alpha-FeSO4 (Cmcm) by r2SCAN+U → magnetization M 0.00 μB/atom